Simulation summary

* the gas-phase ion-pair formation e⁻ + YI2 → YI⁺ + I⁻ + e⁻: r2SCAN-D4//ωB97X-D3(BJ) (remark: not checked against measurements) thermochemical threshold energy at 0 K 6.99 eV
* electron-attachment-induced cleavage of vapor-phase CH2FI into neutral CH2F and the atomic iodine anion: CCSD(T)//ωB97X-D3(BJ) (remark: not checked against measurements) thermochemical threshold energy at 0 K -0.72 eV
* the gas-phase dissociative electron attachment e⁻ + HNC → NH + C⁻, parent molecule: hydrogen isocyanide: r2SCAN-D4//ωB97X-D3(BJ) (remark: not checked against measurements) thermochemical threshold energy at 0 K 7.36 eV
* gas-phase ion-pair formation e⁻ + HfF(NMe2)3 → Hf(NMe2)3⁺ + F⁻ + e⁻: B2GP-PLYP-D3(BJ)//ωB97X-D3(BJ) (remark: not checked against measurements) thermochemical threshold energy at 0 K 8.92 eV
* dissociative electron ionisation of an isolated InCl2(PH3) molecule into InCl2⁺, neutral PH3 and 2 outgoing electrons: PBE0-D3(BJ)//ωB97X-D3(BJ) (remark: not checked against measurements) thermochemical threshold energy at 0 K 8.62 eV
* process e⁻ + As(NCO)3 → As(NCO)2⁻ + NCO (DEA, gas phase): ωB97M-V//ωB97X-D3(BJ) (remark: not checked against measurements) thermochemical threshold energy at 0 K 1.32 eV
* gas-phase dissociative electron attachment e⁻ + 4-CF3C6H4NH2 → C6H6N⁻ (SMILES Nc1cc[c]cc1) + CF3, parent molecule: 4-(trifluoromethyl)aniline: PBE0-D3(BJ)//ωB97X-D3(BJ) (remark: not checked against measurements) thermochemical threshold energy at 0 K 3.88 eV
* the gas-phase ion-pair formation e⁻ + SnMe3Cl → SnMe3⁺ + Cl⁻ + e⁻: r2SCAN-D4//ωB97X-D3(BJ) (remark: not checked against measurements) thermochemical threshold energy at 0 K 7.05 eV